Simulation summary

r²SCAN+rVV10 gives ClTeY [Pmmn] a formation enthalpy of -2.09 eV per atom.
r²SCAN+rVV10 predicts that AgMnF4 [P21/c] has a formation enthalpy of -2.33 eV per atom.